| Formula | Symmetry | Case | Functional | Remark | Result | measured |
|---|---|---|---|---|---|---|
| InCu3O2 | Cmce | (110) surface, 6.9 Å film | GGA-PBEsol | - | average nearest-neighbor distance 1.932 Å; vertical distance between the film's topmost and bottommost nuclei 4.764 Å; smallest interatomic separation 1.836 Å | - |
| LaOBr (lanthanum oxybromide) | - | (101)-oriented film, ca. 14 Å thick, outermost lanthanum exchanged for bismuth | GGA-PBEsol | - | ionization potential 5.48 eV | - |
| Cu6PdZn | P-6m2 | Mn_Pd, site fraction 1/6 | r²SCAN | - | N(E) within ~0.4 eV of EF 0.313 states/eV per atom; spin polarization P close to the Fermi level -1.07 %; net spin magnetisation per cell 4.286 μ_B; largest local spin magnetic moment μ_spin 4.022 μ_B | - |
| AsCs4Mg2P3Pb2 | Fmm2 | - | r²SCAN | - | V/N 33.4 Å^3/atom | - |
| MgY2Te4 | I41/amd | Bi substituting for Mg, 1 in 4 | MACE-MPA-0 (machine-learned potential) | - | substitution energy 2.29 eV | - |
| Al (aluminum) | - | neutral O_i, pure-element reservoirs, 27-atom supercell | GGA-PBEsol | doubtful | defect formation energy -3.65 eV | - |
| AlB2-type ZrB2 | P6/mmm | Na substituting for Zr, 5.56% Na | GGA-PBEsol | - | N(E) within ~0.4 eV of EF 0.115 states/eV per atom | - |
| Hg2S3SeZn2 | Cm | - | HSE | - | lattice constant a 15.01 Å; lattice parameter b 4.045 Å; unit-cell parameter c 7.036 Å | - |
| AsO3Sc | R3m | - | HSE | - | hole eff. mass (directional harmonic avg.) 2.701 m0 | - |
| SScSe | C2/m | (001) facet, 15.1 Å thick film | HSE | - | calculated VBM–CBM gap 1.58 eV | - |
| Ca2NiCu | R3m | (11-20) surface, 8.1 Å film | r²SCAN | - | N(E) within ~0.2 eV of EF 0.694 states/eV per atom | - |
| AgAlCu2 | Pmmn | (100) facet, 8.6 Å thick film | HSE | - | calculated VBM–CBM gap 0.00 eV | - |
| AlCuNi | Cmcm | (001) facet, 3.8 Å thick film | GGA-PBEsol | - | work function Φ 4.71 eV | - |
| GaMnNi6 | P-6m2 | - | PET-OMat-S (machine-learned potential) | - | elastic constant C44 55.15 GPa; maximum zone-centre vibrational frequency of the computational cell 285.6 cm-1; ν_VRH 0.316; polycrystalline P-wave velocity 5.418 km s⁻¹; transverse elastic wave velocity in the polycrystal 2.811 km s⁻¹; Debye temperature from elastic constants 416.9 K | - |
| CuPSr | P-6m2 | (11-20) facet, 10.1 Å thick film | PET-OMat-S (machine-learned potential) | - | surface energy σ 0.88 J/m^2 | - |
| Rb2LiCrI6 | - | (10-10) film, about 14 Å thick (on the ordered crystal's own axes) | PBEsol+DMFT | - | largest persistent d-electron local moment in the paramagnet 3.333 μ_B; largest instantaneous d-electron local moment 3.518 μ_B | - |
| Si3Sn | Pmmn | (100) facet, 6.0 Å slab, dangling bonds saturated with H | r²SCAN | - | electron affinity χ 3.23 eV | - |
| Ge2HfNi2 | I4/mmm | (100) facet, 7.6 Å thick film | HISS | doubtful: it includes the strain energy of another functional's geometry | surface energy σ 2.16 J/m^2 | - |
| Nb2Ga3Al3 | P-4m2 | - | rSCAN | - | calculated energy gap between occupied and unoccupied states 0.000 eV | - |
| BeZnS2 | P-4m2 | - | evGW0@r2SCAN | - | calculated largest gap near EF 4.366 eV; calculated energy gap between occupied and unoccupied states 4.366 eV | - |
| Ca3V2O8 (calcium orthovanadate) | C2/m | K_Ca (site 1 of 2), x_K = 16.7% | HSE | - | calculated largest gap near EF 4.209 eV; calculated energy gap between occupied and unoccupied states 0.000 eV; net spin magnetisation per cell 1 μ_B; largest local spin magnetic moment μ_spin 0.210 μ_B | undoped Ca3V2O8 (R3c): optical gap 3.5 eV (fundamental absorption boundary, optical absorption) |
| AlFe2Mn | I4/mmm | Bi_Mn, site fraction 1/8 | GGA-PBEsol | - | calculated energy gap between occupied and unoccupied states 0.021 eV | - |
| InS2Sc | R-3m | - | PET-OMAD-S (machine-learned potential) | - | elastic constant C44 25.83 GPa; ν_VRH 0.264; polycrystalline P-wave velocity 4.597 km s⁻¹; transverse elastic wave velocity in the polycrystal 2.602 km s⁻¹; Debye temperature from elastic constants 309.5 K | - |
| Ge6Ta2Zr | C222 | - | GGA-PBEsol | - | V/N 16.3 Å^3/atom | - |